First-principles data

low quartz (silica), Cu–Al complex (Cu_i–Al_Si), charge +1, C1 symmetry by DFT (r2SCAN) -> interatomic distance d_Al–O from the defect Al, averaged over 2 adjacent O atoms 1.684 Å, net integrated spin magnetization 1 μ_B